compound	space group	system	theory	remark	result
CuMoNbTi	Pmmm, orthorhombic	1:1 superlattice	DFT (PBEsol)	-	DOS near E$_F$ (about ±0.4 eV) 0.861 states/eV per atom
TaZrC$_2$	R-3m, rhombohedral	1:1 superlattice	DFT (PBEsol)	-	DOS near E$_F$ (about ±0.4 eV) 0.275 states/eV per atom; modulus of rigidity (Hill average) 208.4 GPa; E$_{Hill}$ 504.1 GPa; Hill-averaged Poisson ratio 0.209; speed of sound (longitudinal, polycrystalline) 7.358 km s⁻¹; transverse acoustic velocity v$_T$ in polycrystalline form 4.461 km s⁻¹
In$_4$AuAg	P-3m1, trigonal	4:4 superlattice	HSE06 hybrid DFT	doubtful: differences from other cells or methods may come from unequal k-meshes, smearings or other settings	DOS near E$_F$ (about ±0.4 eV) 0.301 states/eV per atom
Ga$_2$TiCd	P4/mmm, tetragonal	-	HSE06 hybrid DFT	-	DOS near E$_F$ (about ±0.4 eV) 0.280 states/eV per atom; modulus of rigidity (Hill average) 53.40 GPa; E$_{Hill}$ 136.3 GPa; single-crystal elastic constant C11 177.4 GPa; single-crystal elastic constant C12 64.29 GPa; single-crystal elastic constant C13 60.29 GPa
S1 Se6 Te1 Ti2 Zr2	Pm, no. 6	superlattice with a 2 + 2 repeat	rev-vdW-DF2	-	DOS near E$_F$ (about ±0.4 eV) 0.350 states/eV per atom
TiBaS$_3$	Pm-3m, cubic	-	DFT (PBEsol)	-	DOS near E$_F$ (about ±0.4 eV) 0.269 states/eV per atom
MgAgCa$_2$	P2$_1$/m, monoclinic	-	v2-sregTM	-	DOS near E$_F$ (about ±0.4 eV) 0.757 states/eV per atom
Pt$_3$Pd$_3$Ti$_2$	R-3m, rhombohedral	2:2 superlattice	r2SCAN meta-GGA	doubtful: the average over energy may be far from the value at the Fermi level itself, and can even change the other way	DOS near E$_F$ (about ±0.4 eV) 0.632 states/eV per atom
RuMnAs$_2$P$_2$	P2, monoclinic	2:2 superlattice	r2SCAN meta-GGA	-	DOS near E$_F$ (about ±0.4 eV) 0.265 states/eV per atom; spin polarization near the Fermi level -49.14 %; largest atomic spin magnetic moment 2.639 Bohr magnetons
Ir2Ni4Al2C	P4/mmm	-	DFT-LDA	-	DOS near E$_F$ (about ±0.4 eV) 0.396 states/eV per atom
alpha-ThSi2-type CaSi$_2$	-	-	PBEsol+SOC	-	DOS near E$_F$ (about ±0.4 eV) 0.278 states/eV per atom
In$_4$Ir	Fmmm, orthorhombic	-	DFT (PBEsol)	-	DOS near E$_F$ (about ±0.4 eV) 0.580 states/eV per atom
MoCs$_2$I$_3$Br$_3$	P3m1, trigonal	1:1 superlattice	DFT (PBEsol)	-	DOS near E$_F$ (about ±0.4 eV) 0.417 states/eV per atom; spin polarization near the Fermi level 93.64 %; largest atomic spin magnetic moment 1.618 Bohr magnetons
ZnMgSi	P4$_2$/mmc, tetragonal	1:1 superlattice	r2SCAN meta-GGA	-	DOS near E$_F$ (about ±0.4 eV) 0.166 states/eV per atom; modulus of rigidity (Hill average) 40.37 GPa; E$_{Hill}$ 100.7 GPa; Hill-averaged Poisson ratio 0.247; speed of sound (longitudinal, polycrystalline) 5.896 km s⁻¹; transverse acoustic velocity v$_T$ in polycrystalline form 3.420 km s⁻¹
PtAgB	P-3m1, trigonal	4:4 superlattice	r2SCAN meta-GGA	-	DOS near E$_F$ (about ±0.4 eV) 0.369 states/eV per atom
HfTe$_8$Ti$_2$Zr	P2/m	superlattice with a 1 + 1 repeat	SCAN	doubtful: the k-mesh, or the interpolation on it, may be too coarse	DOS near E$_F$ (about ±0.4 eV) 0.384 states/eV per atom
AgRhW$_2$	P4/mmm, tetragonal	-	v2-sregTM	-	DOS near E$_F$ (about ±0.4 eV) 0.839 states/eV per atom
CaLaSe2	P4/mmm	-	HSE06 hybrid DFT	-	DOS near E$_F$ (about ±0.4 eV) 0.284 states/eV per atom
Al$_4$ScLa	F-43m, cubic	1:1 superlattice	rSCAN	-	DOS near E$_F$ (about ±0.4 eV) 0.568 states/eV per atom
SnTiSe$_2$S$_2$	P2/m, monoclinic	2:2 superlattice	HSE06+D3(BJ)	-	DOS near E$_F$ (about ±0.4 eV) 0.094 states/eV per atom
3R-NbSe$_2$	R3m, rhombohedral	-	rSCAN	-	DOS near E$_F$ (about ±0.4 eV) 0.713 states/eV per atom
IrCoLiSi	P3m1, trigonal	3:3 superlattice	r2SCAN+rVV10	-	DOS near E$_F$ (about ±0.4 eV) 0.400 states/eV per atom
hcp In	-	-	HSE06 hybrid DFT	-	DOS near E$_F$ (about ±0.4 eV) 0.420 states/eV per atom
ZrHfMg	P2/m, monoclinic	1:1 superlattice	PBEsol+SOC	-	DOS near E$_F$ (about ±0.4 eV) 0.784 states/eV per atom